Calculated properties

HSE06 ΔSCF on r²SCAN geometries predicts that an O atom (neighbours Ga at 1.86 Å (which has 4 O), Zn at 2.00 Å (4 O), Zn at 2.01 Å (2 O), Zn at 2.31 Å (4 O); 2.87 Å from the defect) at an O vacancy with one H 2.3 Å away (charge -1; as H on metal; the missing O was bonded to 1 Ga and 3 Zn; the metals nearest to the vacant site are Zn at 1.3 Å, Ga at 1.5 Å, Zn at 2.0 Å, Zn at 2.4 Å and Zn at 3.5 Å) in amorphous gallium zinc oxide with an atomic Ga:Zn ratio of 1:5 (remark: not checked against measurements; a learned potential made the glass; metals trap two of the electrons, and in HSE06 such forms are almost never as stable as charge +1; without the cell's charged background, about 0.2 eV higher per unit of positive charge) has an O 1s binding energy relative to the average for oxygen in the defect-free film of 0.25 eV. LAK ΔSCF on r²SCAN geometries predicts that an O atom (neighbours Ga at 1.85 Å (which has 5 O), Ga at 2.02 Å (5 O), In at 2.19 Å (6 O), In at 2.31 Å (6 O)) in amorphous indium gallium oxide with an atomic In:Ga ratio of 1:1 (non-defective cell, melt-quench realization 8) (remark: not checked against measurements; a learned potential made the glass) has an O 1s binding energy relative to the average for oxygen in the defect-free film of -0.03 eV. r²SCAN ΔSCF predicts that an O atom (of a hydroxyl; neighbours In at 2.21 Å (which has 6 O), In at 2.30 Å (5 O), In at 2.37 Å (6 O); H at 0.970 Å; 0.97 Å from the defect) at interstitial H (charge +1; as a hydroxyl; nearest metals In at 2.6 Å, In at 2.6 Å, In at 2.9 Å, In at 3.4 Å and In at 3.5 Å) in amorphous indium zinc oxide with an atomic In:Zn ratio of 2:1 (remark: a learned potential made the glass; without the cell's charged background, about 0.2 eV higher per unit of positive charge) has an O 1s binding energy relative to the average for oxygen in the defect-free film of 1.86 eV. HSE06 ΔSCF on r²SCAN geometries predicts that C on O's site next to La on Zr's site in monoclinic ZrO2 (P21/c) (charge +3, on the O site with 3 Zr at 2.05 to 2.16 Å, atom: O with 1 C at 1.32 Å, 2 Zr at 2.30 to 2.32 Å and 1 La at 2.46 Å, 1.3 Å from the defect) (remark: such values missed their lab check) has an O 1s binding energy shift with respect to the corresponding site in the pristine bulk of 3.54 eV and a ΔE_B(O 1s) relative to the perfect-crystal O site average of 3.29 eV. HSE06 ΔSCF on r²SCAN geometries predicts that an O atom (neighbours Zn at 1.99 Å (which has 4 O), Zn at 2.00 Å (4 O), In at 2.33 Å (6 O), In at 2.42 Å (6 O), In at 2.58 Å (6 O); 2.69 Å from the defect) at an O vacancy holding one H (charge -1; as H on metal; the missing O was bonded to 1 In and 3 Zn; nearest metals Zn at 2.0 Å, Zn at 2.2 Å, In at 2.2 Å, Zn at 2.4 Å and Zn at 3.2 Å) in amorphous In-Ga-Zn oxide (In:Ga:Zn = 2:1:3) (remark: not checked against measurements; a learned potential made the glass; it may ionize in a larger cell; metals trap two of the electrons, and in HSE06 such forms are almost never as stable as charge +1; without the cell's charged background, about 0.2 eV higher per unit of positive charge) has an O 1s binding energy relative to the average for oxygen in the defect-free film of -0.38 eV. HSE06 ΔSCF on r²SCAN geometries predicts that an O atom (neighbours Ga at 1.86 Å (which has 4 O), Ga at 1.91 Å (4 O), Ga at 1.94 Å (4 O); 2.72 Å from the defect) at an O vacancy with one H 3.0 Å away (charge -1; as H on metal; the missing O was bonded to 3 Ga; the metals nearest to the vacant site are Ga at 1.4 Å, Ga at 1.7 Å, Ga at 2.2 Å, Ga at 3.5 Å and Ga at 3.5 Å) in amorphous indium gallium oxide with an atomic In:Ga ratio of 1:5 (remark: not checked against measurements; a learned potential made the glass; metals trap two of the electrons, and in HSE06 such forms are almost never as stable as charge +1; includes a lasting rearrangement of the glass; without the cell's charged background, about 0.2 eV higher per unit of positive charge) has an O 1s binding energy relative to the average for oxygen in the defect-free film of 0.99 eV. r²SCAN ΔSCF on r²SCAN+rVV10 geometries gives an O atom (in O2; bonded to O, and to Ge of the surface; one of 2 alike) of reacted O3 (split into O (on Ge) and O2 (on Ge)) on Ge(100)(2×1) with 0.5 ML OH and 0.5 ML H paired on each dimer, with OH confined to one side of the row (θ = 0.78 nm⁻²) (remark: not checked against measurements; other products may be lower; less sure, as electrons probably drifted into a level that the hole pulls down) a BE(O 1s) − BE(O 1s, O bonded to O in O3 gas) of -5.59 eV and a core-hole relaxation part of ΔE_B(O 1s) w.r.t. O bound to a neighbouring O in gas-phase O3 of -3.64 eV. r²SCAN ΔSCF gives an O atom (neighbours Ga at 1.80 Å (which has 4 O), Ga at 1.89 Å (3 O), Zn at 1.94 Å (4 O); 3.0 Å from the defect) at an O vacancy (charge 0; the missing O was bonded to 1 In, 1 Ga and 1 Zn; nearest metals Zn at 1.5 Å, Ga at 1.7 Å, In at 2.5 Å, In at 3.1 Å and Ga at 3.4 Å) in amorphous In-Ga-Zn-O (In:Ga:Zn = 3:2:1) (remark: not checked against measurements; a learned potential made the glass) an O 1s binding energy relative to the average for oxygen in the defect-free film of 0.18 eV. LAK ΔSCF on r²SCAN geometries predicts that an O atom (neighbours In at 2.11 Å (which has 5 O), In at 2.12 Å (5 O), In at 2.23 Å (6 O), In at 2.27 Å (6 O); 3.8 Å from the defect) at an O vacancy (charge +2; the missing O was bonded to 3 In; nearest metals In at 1.9 Å, In at 2.1 Å, In at 3.0 Å, In at 3.6 Å and In at 3.7 Å) in amorphous indium zinc oxide with an atomic In:Zn ratio of 5:1 (remark: not checked against measurements; a learned potential made the glass; includes a lasting rearrangement of the glass; without the cell's charged background, about 0.2 eV higher per unit of positive charge) has an O 1s binding energy relative to the average for oxygen in the defect-free film of -0.12 eV. PBEsol ΔSCF on r²SCAN+rVV10 geometries gives an O atom (in CO; bonded to C) of reacted Mo(CO)6 (split into C5MoO5 (on Cu) and CO (on Cu)) on bare Cu(100) (coverage 0.99 per nm²) (remark: not checked against measurements; other products may be lower) a core-level shift (CLS) of O 1s, after addition of the surface's pre-adsorption work function, with respect to O bound to C in the free hexacarbonylmolybdenum(0) molecule of -4.25 eV. r²SCAN ΔSCF gives a C_Al-La_Al pair in α-Al2O3 (charge -1, atom: O with 3 Al at 1.77 to 1.86 Å and 1 La at 3.01 Å, 2.5 Å from the defect) (remark: such values missed their lab check) a ΔBE(O 1s) vs. defect-free bulk of -1.86 eV, an O 1s initial-state CLS vs. defect-free bulk of -1.72 eV and a core-hole screening component of the oxygen 1s XPS chemical shift vs. the defect-free crystal of -0.14 eV. PBEsol ΔSCF on HSE06 geometries predicts that an O atom (bonded to 3 Al at 1.73 to 1.90 Å; 2.2 Å from the defect's centre; 2.4 Å into the amorphous Al2O3 from the interface) at an O vacancy (charge 0; 1.9 Å into the amorphous Al2O3 from the interface) in a stack of amorphous Al2O3 on cubic bixbyite In2O3(001) (remark: atoms' shifts narrowly missed their lab check; one small model of the interface; includes this model's interface dipole) has a core-level O 1s binding-energy shift (relative to the mean line inside the bixbyite In2O3 without the defect) of 0.84 eV, an initial-state part of the O 1s shift (relative to the mean line inside the bixbyite In2O3 without the defect) of -0.34 eV and a final-state (screening) part of the O 1s shift (relative to the mean line inside the bixbyite In2O3 without the defect) of 1.18 eV. PBEsol ΔSCF on r²SCAN+rVV10 geometries predicts that an O atom (bonded to H and C, and to Mg of the surface; donating an H bond to O) of intact adsorbed iPrOH on clean MgO(100) surface (θ = 0.71 nm⁻²) (remark: not checked against measurements) has an O 1s binding energy shift referenced to the O bonded to H and C in gas-phase isopropyl alcohol of -1.41 eV. LAK ΔSCF on r²SCAN geometries gives an O atom (neighbours Ga at 1.80 Å (which has 4 O), Zn at 1.88 Å (4 O), Zn at 2.03 Å (5 O); 2.35 Å from the defect) at interstitial H (charge -1; as H on metal; nearest metals Ga at 1.6 Å, Zn at 1.7 Å, Zn at 2.8 Å, Ga at 3.1 Å and Zn at 3.4 Å) in amorphous gallium zinc oxide with an atomic Ga:Zn ratio of 1:2 (remark: not checked against measurements; a learned potential made the glass; usually not the lowest form at this charge; includes a lasting rearrangement of the glass; without the cell's charged background, about 0.2 eV higher per unit of positive charge) an O 1s binding energy relative to the average for oxygen in the defect-free film of -0.61 eV. PBEsol ΔSCF on HSE06 geometries predicts that an O atom (bonded to 2 Si at 1.60 to 1.66 Å with an angle of 136°; 3.4 Å from the defect's centre; 0.6 Å into the Si from the interface) at a Si dangling bond (backed by three Si, a model of the Pb1 centre) with As in place of the Si (charge 0; 0.5 Å into the Si from the interface) in a stack of SiO2 film on the Si(001) substrate (remark: atoms' shifts narrowly missed their lab check; one small model of the interface; includes this model's interface dipole) has an oxygen 1s binding energy minus its average over the interior of the amorphous SiO2 lacking the defect of -1.44 eV, an initial-state component of the O 1s binding-energy shift, referenced to the average peak position inside the pristine a-SiO2 of -0.11 eV and a final-state shift ΔE_FS(O 1s) vs. the mean line inside a-SiO2 without the defect of -1.33 eV. HSE06 ΔSCF on r²SCAN geometries predicts that an O atom (neighbours Zn at 2.03 Å (which has 4 O), In at 2.11 Å (6 O), Ga at 2.15 Å (5 O), In at 2.31 Å (4 O), Zn at 2.45 Å (5 O); 3.26 Å from the defect) at an O vacancy holding one H (charge -1; as H on metal; the missing O was bonded to 1 In, 1 Ga and 2 Zn; nearest metals In at 2.0 Å, Zn at 2.0 Å, Zn at 2.1 Å, Ga at 2.2 Å and Zn at 3.4 Å) in amorphous In-Ga-Zn-O (In:Ga:Zn = 1:1:2) (remark: not checked against measurements; a learned potential made the glass; metals trap two of the electrons, and in HSE06 such forms are almost never as stable as charge +1; without the cell's charged background, about 0.2 eV higher per unit of positive charge) has an O 1s binding energy relative to the average for oxygen in the defect-free film of -0.92 eV. PBEsol ΔSCF on HSE06 geometries gives an O atom (bonded to 2 Si at 1.61 to 1.62 Å with an angle of 116°; 4.1 Å from the defect's centre; 1.4 Å into the amorphous SiO2 from the interface) at Si on C's site (charge 0; 2.0 Å into the 4H-SiC from the interface) in a stack of 4H-SiC(11-20)/SiO2 interface structure (remark: atoms' shifts narrowly missed their lab check; one small model of the interface) an oxygen 1s binding energy minus its average over the interior of the amorphous SiO2 lacking the defect of -0.86 eV, an initial-state component of the O 1s binding-energy shift, referenced to the average peak position inside the pristine a-SiO2 of -0.25 eV and a final-state shift ΔE_FS(O 1s) vs. the mean line inside a-SiO2 without the defect of -0.61 eV. LAK ΔSCF on r²SCAN geometries gives an O atom (neighbours Ga at 1.86 Å (which has 4 O), Ga at 1.90 Å (4 O), Zn at 2.05 Å (4 O), Zn at 2.10 Å (4 O)) in amorphous In-Ga-Zn oxide (In:Ga:Zn = 1:3:6) (defect-free, quenched sample 8) (remark: not checked against measurements; a learned potential made the glass) an O 1s binding energy relative to the average for oxygen in the defect-free film of 1.30 eV. HSE06 ΔSCF on r²SCAN+rVV10 geometries predicts that an O atom (bonded to H and C; donating an H bond to O) of intact adsorbed acetic acid on hydroxylated monoclinic HfO2(001), with 7.6 bridging OH per nm² (coverage 0.95 per nm²) (remark: not checked against measurements; at best metastable, as a reacted form is lower) has an O 1s binding energy shift relative to O bonded to H and C in gas-phase AcOH of -1.15 eV. HSE06 ΔSCF on r²SCAN geometries predicts that Ni_Ti in rutile TiO2 (P4_2/mnm) (charge 0, atom: O with 1 Ni at 1.89 Å and 2 Ti at 1.93 to 2.00 Å, 1.9 Å from the defect) (remark: such values missed their lab check; metastable, as the same atoms form a lower defect; the ground state's spin is unsure) has a ΔBE(O 1s) vs. defect-free bulk of 0.03 eV. PBEsol ΔSCF on r²SCAN geometries predicts that Co_Ga in beta-Ga2O3 (charge 0, on the Ga site with 6 O at 1.94 to 2.07 Å, atom: O with 3 Ga at 1.87 to 2.08 Å and 1 Co at 1.93 Å, 1.9 Å from the defect) (remark: such values missed their lab check; the ground state's spin is unsure) has an O 1s binding energy shift with respect to the corresponding site in the pristine bulk of 0.07 eV and a ΔE_B(O 1s) relative to the perfect-crystal O site average of 0.19 eV. LAK ΔSCF on r²SCAN geometries gives an O atom (of a hydroxyl; neighbours In at 2.16 Å (which has 6 O), In at 2.22 Å (5 O), In at 2.46 Å (6 O); H at 0.970 Å; 0.97 Å from the defect) at interstitial H (charge +1; as a hydroxyl; nearest metals In at 2.5 Å, In at 2.6 Å, In at 2.6 Å, In at 2.8 Å and In at 3.1 Å) in amorphous In-Ga-Zn-O (In:Ga:Zn = 10:1:1) (remark: a learned potential made the glass; includes a lasting rearrangement of the glass; without the cell's charged background, about 0.2 eV higher per unit of positive charge) an O 1s binding energy relative to the average for oxygen in the defect-free film of 1.74 eV. HSE06 ΔSCF gives an O atom (bonded to 1 H at 0.98 Å and 2 Al at 1.80 to 1.81 Å; bonded to the added H; 0.5 Å into the amorphous SiO2 from the interface) at interstitial H (charge +1; 1.5 Å into the amorphous SiO2 from the interface) in a stack of a-Al2O3 on a-SiO2 (remark: atoms' shifts narrowly missed their lab check; one small model of the interface; includes a wider rearrangement of the stack) an E_B(O 1s, with defect) − E_B(O 1s, same atom without defect) of 1.89 eV. r²SCAN ΔSCF on r²SCAN+rVV10 geometries gives an O atom (bonded to C, and to La of the surface; accepting an H bond from O) of intact adsorbed acetylacetone (enol) on bare (0001)-oriented slab of hexagonal La2O3 (θ = 0.83 nm⁻²) (remark: not checked against measurements; at best metastable, as a reacted form is lower; a little less sure, as it converged slowly) an O 1s binding energy shift relative to O bonded to C in gas-phase acetylacetone of -1.82 eV and an O 1s CLS, final-state (screening) term, relative to O bonded to C in gaseous Hacac of -1.28 eV.